Simulation summary

α-cristobalite SiO2(101) with 4.9 single silanols per nm², reaction O-AlEt2* + H2O2 → O-AlEt(OOH)* + C2H6 (co-reactant's ligand exchange; following O-H* + AlEt3 → O-AlEt2* + C2H6; the grafted Al is bonded to one O and one OH of the surface), 1.63 nm² cell by HSE06-D3(BJ)//r2SCAN+rVV10 (remark: not checked against measurements; includes a rearrangement of the surface) -> initial-state adsorption energy ΔE_ads (negative if energetically favourable) -0.89 eV